Computed values

| Compound | Case | Theory | Remark | Quadrupole coupling C_Q of ¹⁷O [MHz] | Field-gradient asymmetry η |
|---|---|---|---|---|---|
| InGaZnO4 with an amorphous structure | O atom (bonded to 1 In, 1 Ga and 3 Zn; 2.63 Å from the defect) at interstitial H (charge -1; as H on metal; nearest metals Zn at 1.7 Å, Zn at 1.8 Å, In at 2.2 Å, Zn at 2.5 Å and In at 3.2 Å) | r2SCAN | such values missed their lab check; a learned potential made the glass; usually not the lowest form at this charge | -2.44 | 0.89 |